Simulation summary

cubic diamond (carbon), sulfur at a substitutional site neighboring aluminum at a substitutional site, charge -1, atom: S with 3 C at 1.72 to 1.75 Å and 1 Al at 1.99 Å, part of the defect by PBEsol ΔSCF on r2SCAN geometries (remark: such values missed their lab check, which had only other elements; one k-point can split like atoms by about 0.3 eV) -> S 2p core-level shift with respect to S_C in the +2 charge state -7.18 eV
amorphous Al2O3 film on a monolayer of MoS2, added S atom (bonded to 3 Al at 2.23 to 2.38 Å; 1.0 Å into the amorphous Al2O3 from the interface) at S on O's site (charge 0; 1.0 Å into the amorphous Al2O3 from the interface) in a stack by HSE06 ΔSCF on HSE06+D3(BJ) geometries (remark: atoms' shifts narrowly missed their lab check; one small model of the interface; includes this model's interface dipole) -> S 2p core-level shift from the average line within undefected single-layer MoS2 -1.88 eV